[DD-PBE0] amorphous indium zinc oxide (In:Zn = 5:1 in atomic ratio) with interstitial oxygen, at the position where it settles into a peroxide moiety at charge 0, one O bridging In atoms at 2.12 and 2.19 Å, the other bridging In atoms at 2.18 and 2.42 Å (remark: a learned potential made the glass; not checked against measurements, and a related check on crystals missed; a single hole may be bound too weakly; one site in one model): correlation energy U including structural relaxation = -1.20 eV
[HSE06] P_In near the Al2O3/In-terminated InP(001) interface, InP side of interface 1 (upper cation-terminated (001) face, against Al2O3), 0.9 Å deep, coordinated by 2 O + 2 P (remark: one site in one model; includes a wider rearrangement of the stack; not converged with the cell's size; a charge may be bound only by the small cell; this method missed its lab check): Hubbard U of the defect level, U_eff, with q = 0 as the middle charge state = 0.97 eV
[TASK] Al vacancy near the interface of Si3N4 on the polar faces of Al0.25Ga0.75N, 1.4-Å depth in Al0.25Ga0.75N relative to interface 2, (000-1) (N-polar) Al0.25Ga0.75N face adjoining Si3N4, bonded to 4 N atoms (remark: one site in one model; includes a wider rearrangement of the stack; the same calculation in HSE06 missed its lab check): Hubbard U of the defect level, U_eff, with q = +2 as the middle charge state = -0.19 eV
[HISS] an Al vacancy near the interface of SiO2 on the polar faces of Al0.25Ga0.75N, 3.9 Å into the Al0.25Ga0.75N from interface 2, the N face, (000-1), of Al0.25Ga0.75N against SiO2, at a site bonded to 4 N (remark: one site in one model; the defect moves or rebonds away from this site; not converged with the cell's size; the same calculation in HSE06 missed its lab check): Hubbard U of the defect level, U_eff, with q = +3 as the middle charge state = 1.10 eV